1. aqueous cleavage of the Si-Ge bond of Si(OH)2-Ge on an edge of a ten-atom cage cut from silicon and capped with H, as on a (100) face, with Si elsewhere (a cluster model of SiGe) by F⁻, 3 extra explicit H2O, [etchant] = 1 M, associative pathway: ωB97M-V/C-PCM//B3LYP-D4 (remark: this method missed its lab check) G_rel of the reactant complex (RC) at 25 °C, with the infinitely separated reactants set to zero 9.0 kJ/mol, free energy of the Si–F bond-forming transition state TS1 relative to the isolated reactants at 25 °C 28.1 kJ/mol, Gibbs free energy of the first intermediate (adduct) relative to the separated reactants at 25 °C 1.1 kJ/mol, Gibbs energy at 25 °C of the second transition state, where the silicon–germanium bond breaks, referenced to infinitely separated reactants 1.4 kJ/mol, Gibbs free energy change at 25 °C from the separated reactants to the second intermediate, with the bond broken and a new group bonded to the central atom -19.0 kJ/mol, Gibbs energy ΔG of transition state 3 (hydrogen transfer step) with respect to infinitely separated reactants at 25 °C 5.5 kJ/mol
2. an O vacancy with added Cl near the interface of amorphous HfO2 on amorphous SiO2, 1.2 Å into the amorphous HfO2 from interface 1: HISS (remark: one site in one model; includes a wider rearrangement of the stack; not checked against measurements) detachment energy of chlorine as a free atom, with the charge state staying at +1 5.04 eV
3. a-InGaZnO₄ obtained at a quenching rate of 3 K ps⁻¹, O atom (bonded to 1 Ga and 2 Zn; 3.05 Å from the defect) at interstitial H (charge -1; as a hydroxyl; nearest metals Ga at 2.3 Å, Zn at 2.4 Å, Zn at 2.5 Å, Zn at 2.6 Å and In at 2.6 Å): LAK on r²SCAN geometries (remark: such values missed their lab check; a learned potential made the glass; it may ionize in a larger cell; metals trap two of the electrons, and in HSE06 such forms are almost never as stable as charge +1) oxygen-17 quadrupolar coupling C_Q 4.12 MHz
4. carborundum (SiC) (P6₃mc), PKA on the C sublattice, 4H, [0.45 0.55 -1 0.12] PKA from one of the symmetry-inequivalent sites, CN = 4 (Si), 192-atom box, 0 K, E_PKA = 51.4 eV, 26° off a NN direction, impact parameter b = 0.8 Å for C at 3.0 Å downrange, single run: PBEsol on r²SCAN geometries (remark: not checked against measurements) excess energy of the relaxed damaged cell over the undamaged cell 8.26 eV
5. hexagonal La2O3 (P-3m1), Si on La's site next to a vacancy of La, charge -1, spin 1/2, about C1 symmetry, nucleus: Si with 4 O at 1.63 to 1.68 Å and 1 La at 3.25 Å, part of the defect, 3.85 Å from the atom with the most spin: r²SCAN on HSE06 geometries (remark: this charge is never the stable one; the isotropic part lacks core polarization) ²⁹Si isotropic hf coupling (A_xx + A_yy + A_zz)/3 0.34 MHz, ²⁹Si dipolar hyperfine coupling T (A∥ = a_iso + 2T) -0.24 MHz
6. NO adsorbed on (110)-oriented Mo precovered with ethylbenzene at 1.7 × 10¹⁴ molecules/cm², 1.75 nm² cell, PhEt: ethylbenzene: rev-vdW-DF2 (remark: this method missed its lab check on clean surfaces; the search may have missed a lower arrangement of the layer; the clean surface's cell may differ in width) change in adsorption energy relative to the clean surface (positive = weaker binding) -0.10 eV
7. YCoSi2 (Cmcm), (011) top surface, current along [100], single crystal with fully diffuse surfaces: r²SCAN + a Boltzmann size-effect model (remark: not checked against measurements; its bulk resistivity comes from a calculation that missed its lab check) 295 K resistivity of a 5 nm-thick film 34.5 μΩ-cm, 295 K resistivity of a 10 nm-thick film 27.1 μΩ-cm, 295 K resistivity of a 20 nm-thick film 23.4 μΩ-cm
8. Pt (Fm-3m), interstitial P, under 1 bar each of PH3 and H2, if no compound forms: PBEsol on rescaled r²SCAN geometries (remark: not checked against measurements; run without spin, though r2SCAN would give the crystal moments) log10 of the equilibrium concentration of dissolved P in atoms per host atom at 100 °C -9.6, log10 of the equilibrium concentration of dissolved P in atoms per host atom at 400 °C -5.1, log10 of the equilibrium concentration of dissolved P in atoms per host atom at 800 °C -2.9
9. amorphous In-Ga-Zn oxide (In:Ga:Zn = 3:2:1), O atom (of a hydroxyl; neighbours Ga at 1.92 Å (which has 5 O), In at 2.21 Å (6 O); H at 0.968 Å; 0.97 Å from the defect) at interstitial H (charge -1; as a hydroxyl; nearest metals Ga at 2.4 Å, In at 2.8 Å, Zn at 2.9 Å, Zn at 3.0 Å and Ga at 3.6 Å): LAK on r²SCAN geometries (remark: such values missed their lab check; a learned potential made the glass; it may ionize in a larger cell; metals trap two of the electrons, and in HSE06 such forms are almost never as stable as charge +1; includes a lasting rearrangement of the glass; the sign means little, as η is near 1) oxygen-17 quadrupolar coupling C_Q 6.87 MHz, electric-field-gradient (EFG) asymmetry η 0.96
10. wolfram (W) (Im3̄m), vacancy-mediated migration of K, replacing tungsten, with a tungsten-site vacancy as its partner: r2SCAN (remark: this method missed its lab check on differences between solutes) activation energy of diffusion with equilibrium vacancies 4.72 eV, activation energy of diffusion at a fixed vacancy concentration 1.11 eV
11. amorphous In-Ga oxide (In:Ga = 1:5), 12 In atoms, defect-free, quenched sample 5: r2SCAN (remark: such values missed their lab check, which had only other elements; a learned potential made the glass) mean absolute C_Q(¹¹⁵In) (all sites) 244 MHz, average magnitude of C_Q(¹¹⁵In) for the 5 In atoms bonded to 5 O 223 MHz, average magnitude of C_Q(¹¹⁵In) for the 7 In atoms bonded to 6 O 258 MHz
12. gaseous Ir(EtCp)(cod), name: (1,5-cyclooctadiene)(ethylcyclopentadienyl)iridium: G0W0@ωB97X-D3(BJ)//ωB97X-D3(BJ) (remark: not checked against measurements) binding energy of occupied level 19 counted down from the HOMO, degenerate levels counted once 16.8 eV, binding energy of occupied level 20 counted down from the HOMO, degenerate levels counted once 17.7 eV, binding energy of occupied level 21 counted down from the HOMO, degenerate levels counted once 17.8 eV, binding energy of occupied level 22 counted down from the HOMO, degenerate levels counted once 18.1 eV, binding energy of occupied level 23 counted down from the HOMO, degenerate levels counted once 19.0 eV, binding energy of occupied level 24 counted down from the HOMO, degenerate levels counted once 20.4 eV
13. m-zirconium oxide, point defect Y_Zr, charge 0, spin 1/2, about C1 symmetry, nucleus: Zr with 7 O at 2.05 to 2.25 Å, 2.17 Å from the atom with the most spin: PBEsol on HSE06 geometries (remark: a lower, rearranged state exists; the isotropic part lacks core polarization) Zr-91 spin-dipolar hyperfine constant A_dip (A∥ = A_iso + 2A_dip) 0.31 MHz
14. α-cristobalite SiO2(101) with 4.9 single silanols per nm², etch step (*NH)2(*O)SiF + HF(g) + NH3(g) → (*NH)2SiF2 + *OH + NH3(g) (HF breaking the Si-O back bond, with NH3 as the proton's relay; NH in place of two of the site's O neighbours), 1.63 nm² cell: rev-vdW-DF2//r²SCAN+rVV10 (remark: not checked against measurements; a proton is already shared or passed in the adsorbed state) E(slab with both reactants co-adsorbed) − E(slab) − ΣE(isolated molecules) -1.71 eV
15. tantalum mononitride (TaN) (P6̄2m), point defect Ga_N, chemical-potential range limited by precipitation of the pure elements or by vacancies forming spontaneously, without other compounds as competing phases: optB86b-vdW on r²SCAN geometries (remark: not checked against measurements; may not be converged with the cell's size) dissolution energy of Ga from bulk Ga (Ta-rich) 5.11 eV, dissolution energy of Ga from bulk Ga (N-rich) 7.79 eV
16. one H sitting in an O vacancy of amorphous In-Nb oxide having In:Nb = 5:1, average over sites: HISS + transition-state theory with r²SCAN prefactors (remark: a learned potential made the glass; not checked against measurements) log10(rate/s⁻¹) at T = 100 °C, metal-bound H hopping to another metal by the lowest-barrier path, charge +1 -8.2, log10(rate/s⁻¹) at T = 250 °C, metal-bound H hopping to another metal by the lowest-barrier path, charge +1 -2.2, log10(rate/s⁻¹) at T = 400 °C, metal-bound H hopping to another metal by the lowest-barrier path, charge +1 1.2
17. cubic Sc2O3 (Ia-3), N on O's site, net spin 0 μB at charge +1 and 1 μB at charge 0: DD-r²SCAN (remark: a lower electronic state was found; the carrier changes its orbital on the way; one vibration describes it poorly; such barriers missed their lab check, and real ones can be far lower) E_b (Marcus), electron capture, q = +1 0.14 eV, ΔE_b for hole capture, q = 0 (classical, from potential energy curves along the configuration coordinate) 0.02 eV, hole capture barrier from Marcus theory (initial charge state 0) 0.10 eV
18. amorphous indium-zinc oxide (1:2 In:Zn), O atom (of a hydroxyl; neighbours In at 2.15 Å (which has 6 O), In at 2.16 Å (5 O); H at 1.005 Å; 1.01 Å from the defect) at interstitial H (charge +1; as a hydroxyl; nearest metals Zn at 2.2 Å, In at 2.5 Å, In at 2.7 Å, Zn at 2.8 Å and Zn at 2.9 Å): r2SCAN (remark: such values missed their lab check; a learned potential made the glass) oxygen-17 quadrupolar coupling C_Q 5.15 MHz, electric-field-gradient (EFG) asymmetry η 0.68
19. reaction SiCl₄* → SiCl₃* + Cl* on Si-terminated Mo₃Si(110) precovered with 3.7 N(CH₃)₂ per nm², surface cell area 1.35 nm²: harmonic transition-state theory on RPBE//rev-vdW-DF2 (remark: the search may have missed a lower arrangement of the layer; DFT didn't follow the whole path; may be too fast, as any rise to the separated fragments isn't counted) log10 of the probability of reaction per impinging gas molecule at 300 °C, provided the layer does not block it -28.8
20. fluorinated monoclinic ZrO2(-111), with 18.0 F per nm², reaction Zr(C2H5)3* + F* + Zn(C2H5)2(g) → Zr(C2H5)4* + ZnF(C2H5)(g) at a top Zr atom (originally bonded to 6 F; already out on the surface, 6.4 Å from its lattice site), in a rebuilt form of the surface, 1.33 nm² cell: HSE06-D3(BJ)//r²SCAN+rVV10 (remark: not checked against measurements; includes a rearrangement of the surface; the surface has many rebuilt forms, and lower ones may exist; the surface is metastable, as it has a lower form) reaction energy ΔE for taking up the ligand 1.61 eV
21. layered hexagonal (held flat) GaN with Sr on 4.17% of the cation sites and Sn on 4.17% of the cation sites, stress-free, one quasi-random Ga44Sr2Sn2N48 cell: PBEsol (remark: not checked against measurements) cell length a 3.363 Å, lattice constant c 4.745 Å
22. excess Rh atom in non-crystalline Ga₂O₃, total charge +2, sample mean over the set of cells: r2SCAN (remark: a learned potential made the glass) Bader net charge q_B of Rh at the top of the migration barrier 0.97 e, total magnetization at the diffusion saddle point 1 μB, Rh nearest-neighbor distance at the top of the migration barrier 1.92 Å, glass strain energy at the top of the migration barrier 4.36 eV
23. reaction 5 TiCpCl3(g) + 24 SiH2Cl2(g) → Ti5Si3(s) + 5 CpH(g) + 21 SiHCl3(g) + 11 H2(g): CCSD(T) with measured sublimation enthalpies and rev-vdW-DF2's formation energy of the solid heat of reaction at 298 K (ΔH) 3.31 eV
24. elemental silicon-I, Naᵢ–Au_Si, charge -1, spin 1/2, about C1 symmetry, nucleus: Si with 3 Si at 2.34 to 2.42 Å, 1 Au at 2.50 Å and 1 Na at 2.77 Å, with the most spin: DD-PBE0 on HSE06 geometries (remark: the isotropic part lacks core polarization) ²⁹Si isotropic hf coupling (A_xx + A_yy + A_zz)/3 -177 MHz, ²⁹Si dipolar hyperfine coupling T (A∥ = a_iso + 2T) -29.1 MHz
25. post-reaction complex of the abstraction Al(CH₃)₂Cl + O → Al(CH₂)(CH₃)Cl + OH in the gas phase, 2S+1 = 3: PW6B95-D3(BJ)//ωB97X-D3(BJ) (remark: not checked against measurements) H − H(separated reactants) at 298 K -224.9 kJ/mol
26. HfO2 (Pca21), Al on Hf's site next to Ta on Hf's site, charge -1, spin 1/2, about C1 symmetry: PBEsol on HSE06 geometries (remark: the electron may be partly the host's own) integrated spin density summed over all Al sites 0.00 electrons, integrated spin density summed over all Hf sites 0.13 electrons, integrated spin density summed over all O sites 0.26 electrons, integrated spin density summed over all Ta sites 0.60 electrons
27. an intermediate of the gas-phase ligand exchange W(CH3)6 + AlH3 → WH(CH3)5 + AlH2(CH3), singlet, with both the old and the new bonds: ωB97X-D3(BJ) entropy change from the isolated reactants at 298 K and 1 bar -176.5 J/(mol K), r(W–Al) for the extra bond linking the two reactants 2.78 Å, W-Al Mayer bond order (extra bond between the reactants) 0.39, r(H–Al) for the extra bond linking the two reactants 2.06 Å, H-Al Mayer bond order (extra bond between the reactants) 0.12, q_Hirshfeld (first reactant fragment) 0.07 e
28. originally adsorbate-free Ge(100) with buckled dimer rows in p(2×2) order, with 12.5 S nm⁻² added by adsorption, 1.28 nm² surface cell: r²SCAN+rVV10 (remark: a rebuilt layer, which a real surface needn't reach; from a provisional projection) initial-state average ICOHP of the back bonds to Ge left unbroken, for surface Ge that gains 1 added S neighbours -4.75 eV, average back-bond ICOHP to Ge after surface modification (unbroken bonds, surface Ge with 1 added S) -5.02 eV
29. Cl-adsorbed diamond(100) (θ = 4.0 Cl/nm², clean starting surface: 2×1, symmetric dimers), 1.01 nm² surface cell: HSE06//r²SCAN+rVV10 (remark: r2SCAN+rVV10 missed its lab check on level shifts; r2SCAN+rVV10's magnetism here may be an artefact) change in the vacuum level from the unmodified surface, with potentials aligned deep in the slab 0.14 eV
30. amorphous In-Ga-Zn-O (In:Ga:Zn = 5:1:6), metal atom (of those within 4 Å) whose 1s level changes most at interstitial H (charge +1): LAK ΔSCF on r²SCAN geometries (remark: not checked against measurements; a learned potential made the glass; without the cell's charged background, about 0.2 eV higher per unit of positive charge; some sites include a lasting rearrangement of the glass) In 3d binding energy minus its mean value in the defect-free film (averaged over 13 In sites) 0.38 eV, ΔE_B(In 3d) relative to the In average in the defect-free film (minimum of 13 In sites) -0.06 eV, In 3d core-level binding energy shift relative to the In average in the defect-free film (maximum over 13 sites where the atom is In) 0.97 eV
31. B1 magnesia, F_O–B_Mg, charge -1, spin 1/2, about Cs symmetry, nucleus: O with 6 Mg at 2.09 to 2.13 Å, 3.02 Å from the atom with the most spin, mean of 2 alike: r²SCAN on HSE06 geometries nuclear quadrupole coupling constant of ¹⁷O 0.34 MHz, integrated spin magnetization in the atom's Voronoi volume 0.012 electrons
32. galena (lead sulphide), point defect Mo_Pb: r²SCAN+rVV10 (remark: the spin is unsure) unpaired electron count at charge +4 0.0, unpaired electron count at charge +3 1, unpaired electron count at charge +2 2, unpaired electron count at charge +1 3, local magnetic moment on the Mo atom in charge state +3, within its PAW sphere 1.41 μB, local magnetic moment on the Mo atom in charge state +2, within its PAW sphere 1.93 μB